An ordered monolayer of the phosphonic acid C6H7O3P (R-PO(OH)2 → RPO3H* + H*, R = phenyl, H* on a surface anion) on bare tetragonal SrTiO3(001), SrO-ended (grafting density 3.3 molecules/nm², 1 per simulation cell) was studied in BEEF-vdW on rev-vdW-DF2 geometries (remark: not checked against measurements; protons moved, so the layer isn't quite the equation's product), where its per-molecule reaction energy ΔEr (from the uncoated surface and gaseous reactant, ΔEr < 0 favorable) equals -2.75 eV. the gas-phase dissociation IrCp(vtms) → Ir(vtms) + Cp (vtms: vinyltrimethylsilane) was studied in r2SCAN-D4//ωB97X-D3(BJ) (remark: not checked against measurements), where its bond dissociation energy at 0 K equals 4.15 eV. Within HSE06, a defect pair of a Si vacancy defect and Si-site Ti in 4H-silicon carbide (hk configuration on the Si sublattice, M = 2 μB (q = 0) and 3 μB (q = -1), metastable geometry in the 0 charge state) (remark: the same atoms are lower as another defect; may be a broken-symmetry spin state; the spin is unsure; the pair isn't bound at some charges; such energies were too low in their lab check) is found to have a vertical PL energy, conduction band electron captured by the defect at q = 0 of 1.88 eV, a vertical photoionization energy for electron emission from charge state -1 of 2.37 eV, a vertical transition energy for radiative hole capture, initial charge state -1 of 0.77 eV and a vertical hole photoionization energy of the defect in charge state 0 of 1.26 eV. Within r2SCAN+rVV10, the etch step Br2(g) → Br (on a further Ge) + Br (on the site's own Ge), with the surface's Ge-Ge and Ge-Ge parted, and Ge-H formed (the first reaction of Br2 near the Ge-Ge chain bond of (*Ge)(*GeH)2GeH) on (110)-oriented germanium in which every top surface atom carries one H atom (1.36 nm² supercell) is found to have a scissile Br–Br bond length in the transition-state geometry of 2.57 angstrom and a lower bound on the wavenumber of the unstable (imaginary) mode at the TS of 312 cm-1. An O atom (neighbours In at 2.00 Å (which has 4 O), In at 2.08 Å (6 O), In at 2.14 Å (4 O); 3.24 Å from the defect) at an O vacancy holding one H (charge -1; as H on metal; the missing O was bonded to 3 In and 1 Zn; nearest metals Zn at 1.7 Å, In at 1.9 Å, In at 2.0 Å, In at 2.4 Å and Ga at 3.7 Å) in a-InGaZnO (In:Ga:Zn = 2:1:1) was studied in HSE06 ΔSCF on r2SCAN geometries (remark: not checked against measurements; a learned potential made the glass; it may ionize in a larger cell; metals trap two of the electrons, and in HSE06 such forms are almost never as stable as charge +1; without the cell's charged background, about 0.2 eV higher per unit of positive charge), where its O 1s binding energy relative to the average for oxygen in the defect-free film equals -1.00 eV. one Ag adatom on the Al(111) surface biaxially compressed by 1.5% was studied in transition-state theory on RPBE with r2SCAN+rVV10's prefactor (remark: not checked against measurements; only a scale, as the barrier is under 3 kT), where its single-path hopping rate in the most favorable direction at 25 °C equals 1.1e+11 s⁻¹, its single-path hopping rate in the most favorable direction at 100 °C equals 1.8e+11 s⁻¹, its single-path hopping rate in the most favorable direction at 250 °C equals 3.2e+11 s⁻¹ and its single-path hopping rate in the most favorable direction at 400 °C equals 4.4e+11 s⁻¹. Within LAK on r2SCAN geometries, an O atom (bonded to 4 Zn; 2.69 Å from the defect) at an O vacancy holding two H (charge 0; as two H on metals; the missing O was bonded to 4 Zn; nearest metals Zn at 1.7 Å, Zn at 2.0 Å, Zn at 2.5 Å, Zn at 3.1 Å and Zn at 3.4 Å) in indium zinc oxide (amorphous, 1 In per 3 Zn) (remark: such values missed their lab check; a learned potential made the glass; includes a lasting rearrangement of the glass) is found to have a ¹⁷O quadrupole coupling constant (C_Q) of -2.90 MHz. Within BEEF-vdW on rev-vdW-DF2 geometries, an ordered monolayer of the carboxylic acid C5H10O2 (R-COOH → RCOO* + ½ H2, R = butyl) on bare WC(0001), ending in W (grafting density 4.55 molecules/nm², 1 per simulation cell) (remark: not checked against measurements) is found to have a work function of the bare surface of 5.09 eV. gaseous Ni((CH3)3CNH)Cp was studied in PBE0-D3(BJ)//ωB97X-D3(BJ) (remark: the singlet is spin-contaminated, so the true gap may be twice this), where its singlet–triplet gap (ES − ET) equals 37.1 kJ/mol. a vacuum-separated ZrO2 (001) slab containing 6 cation layers and constructed from the monoclinic structure (space group P21/c) (2×1 lateral cell (54 Å²), no adsorbates, 2 substitutional Ga at Zr sites and 1 V_O, dopants in the subsurface cation layer) was studied in r2SCAN+rVV10 (remark: not checked against measurements; the doped film is only metastable), where its ΔE_sol per Ga, β-Ga2O3 → m-ZrO2 equals 0.691 eV per Ga and its vacuum-level step change ΔΔE_vac (doped minus undoped, dopant side minus opposite side) equals 0.34 eV. the reaction Ru(CH2CHCHCH2)(CO)3* → Ru(CO)3* + CH2CHCHCH2* on Ru(0001) precovered with 1.9 CH2CHCHCH2 per nm² (1.59 nm² cell) was studied in harmonic transition-state theory on optB88-vdW//rev-vdW-DF2 (remark: the same calculation in rev-vdW-DF2 missed its lab check on clean surfaces' barriers; may be too fast, as any rise to the separated fragments isn't counted), where its log10 of the reactive uptake coefficient at 300 °C, excluding site blocking by the layer equals 0.0. The band of the O-H stretch of hydrogen-bonded OH bonded to Si (one mode per cell) at the reacting site after the step O-HfBr3* + NH3 → O-HfBr2(NH2)* + HBr (earlier: HfBr4 binds at O-H and loses Br as HBr) on (101) surface of α-cristobalite SiO2 with 4.9 Q³ silanols/nm² (1.6 nm² supercell) was studied in HSE06-D3(BJ) (remark: such values missed their lab check in r2SCAN+rVV10; the product may have lower forms), where its harmonic vibrational wavenumber ν̃ equals 3269 cm-1. the elementary step Al(N(CH3)2)Cl2* → Cl* + Al(N(CH3)2)Cl* on the Al termination of NiAl(100) was studied in optB88-vdW//rev-vdW-DF2 (remark: the same calculation in rev-vdW-DF2 missed its lab check), where its barrier height from the adsorbed reactant to the transition state equals 0.25 eV and its ETS relative to the gas-phase reactant equals -2.92 eV. Si-site Co at the symmetric tilt grain boundary with (114) boundary plane and [1-10] tilt axis in C11b WSi2 (0.82 nm² per solute atom) was studied in GGA-PBEsol (remark: not checked against measurements), where its E_seg,min (from a substitutional site in bulk WSi2, negative if bound) equals -2.68 eV. Within B3LYP-D4/C-PCM, the third intermediate in the aqueous cleavage of the Ge-O bond of Ge(OH)3-OGe(OH)3 (a cluster model of GeO2) by oxalic acid (3 further explicit waters, etchant at 1 mol/L, associative path; at this point: adduct) is found to have a Ge–O distance to the leaving group of 1.817 angstrom. Within r2SCAN ΔSCF on r2SCAN+rVV10 geometries, a Fe atom (in C4FeO4; bonded to 4 C, and to O of the surface) of the adsorbed product of the step Fe(CO)5 → Fe(CO)4* + CO on hydroxylated monoclinic HfO2(-111), with 2.3 terminal OH and 2.3 bridging OH per nm² (coverage 0.76 per nm²) (remark: not checked against measurements; the product may have lower forms; less sure for a transition metal in a compound) is found to have a ΔBE_initial(Fe 2p3/2) vs. Fe bonded to 5 C in Fe(CO)5(g) of -0.51 eV. Within r2SCAN+rVV10, the band of the bend of OH bonded to Ta (the 3rd highest in wavenumber of 3 such; one mode per cell) on a-Ta2O5 with 4.7 surface OH sites per nm² (1.3 nm² supercell) (remark: not checked against measurements; one small patch, and a learned potential made the glass; less sure, as it couples to atoms that were held) is found to have an IIR per cell (E ⊥ surface) of 24 km/mol. Within r2SCAN with half a core hole, an O atom (neighbours In at 2.11 Å (which has 5 O), In at 2.12 Å (5 O), In at 2.23 Å (6 O), In at 2.27 Å (6 O); 3.8 Å from the defect) at an O vacancy (charge +2; the missing O was bonded to 3 In; nearest metals In at 1.9 Å, In at 2.1 Å, In at 3.0 Å, In at 3.6 Å and In at 3.7 Å) in indium zinc oxide (amorphous, 5 In per 1 Zn) (remark: such values missed their lab check; a learned potential made the glass; includes a lasting rearrangement of the glass) is found to have an O K-edge XAS onset shift vs. the same atom in the defect-free structure of -0.16 eV and an O K-edge NEXAFS centroid shift referenced to the same atom without the defect of 0.57 eV. Within PBEsol + non-self-consistent spin-orbit coupling on rescaled r2SCAN geometries, a free-standing 1.13 nm thick (112) film of NbAs in I41md (10 atomic layers, unlike faces with the top one Nb-terminated, with 3.2 N atoms/nm² adsorbed in an ordered layer on the top face) (remark: functionals differ widely on its moments) is found to have a density of states at the Fermi energy per conductor atom of 0.511 states/(eV atom). Within r2SCAN+rVV10, the reaction Ga(C2H5)3(g) + H* → Ga(C2H5)2* + C2H6(g) (exchange with a surface group; the molecule's C atom bonds to the surface group's H atom, and the rest of the molecule stays on the surface) at a surface N atom on H-precovered InN(000-1) (H-covered to 0.75 monolayer, 1.30 nm² periodic surface cell) is found to have a ZPE contribution to the surface reaction barrier Ea, referenced to the adsorbed reactant of -0.13 eV, a zero-point vibrational contribution to the energy of the activated complex, relative to the separated reactants of -0.12 eV, a ΔE_ZPE of adsorption, prior to reaction of 0.01 eV and a ΔE_ZPE of the overall reaction, from separated reactants to separated products of -0.02 eV. the reaction Mo(CH2CHCH2)Cp(CO)2* → Mo(CH2CHCH2)(CO)2* + (Cp)* on Mo(321) precovered with 1.8 CH2CHCH2 per nm² (1.67 nm² surface supercell) was studied in optB88-vdW//rev-vdW-DF2 (remark: the same calculation in rev-vdW-DF2 missed its lab check on clean surfaces' barriers; the layer rearranges into a higher form than its reference, and a lower one may exist; an adsorbate's ring lies on the surface, and has nearly left its metal; the search may have missed a lower arrangement of the layer), where its barrier height from the adsorbed reactant to the transition state equals 0.60 eV. Within r²SCAN, cobalt aluminide (CoAl) in Pm-3m (constant hydrostatic P = −2 GPa, (110)[001] shear, other σij relaxed, stress and strain referenced to the state under P alone) (remark: run without spin, though a magnetic state lies lower at the highest stress) is found to have a strain perpendicular to the slip plane at a shear strain of 21% of 4.9 %, a strain perpendicular to the slip plane at a shear strain of 24.5% of 6.2 %, a strain perpendicular to the slip plane at a shear strain of 28% of 7.6 %, a strain perpendicular to the slip plane at a shear strain of 31.5% of 9.0 % and a strain perpendicular to the slip plane at a shear strain of 35% of 10.4 %. [SnCl(H2O)3]⁺(aq) + Cl⁻(aq) ⇌ [SnCl2(H2O)](aq) + 2 H2O was studied in ωB97M-V/SMD//B3LYP-D4 with 12 explicit outer waters plus a DLPNO-CCSD(T) correction found without them (remark: the same calculation in ωB97M-V/SMD missed its lab check; the method's mean absolute error on like measurements is 2.3 log units), where its log₁₀ K_bind (25 °C) equals 3.2. the reaction Ni(iPr-dad)2* → Ni(iPr-dad)* + iPr-dad* on Ni(111) (iPr-dad: 1,4-diisopropyl-1,4-diazabutadiene) was studied in optB88-vdW//rev-vdW-DF2 (remark: the same calculation in rev-vdW-DF2 missed its lab check; the barrier may be far too high, as the path may not begin at the reactant's lowest pose; DFT didn't follow the whole path), where its barrier height from the adsorbed reactant to the transition state equals 1.66 eV and its ETS relative to the gas-phase reactant equals -1.37 eV.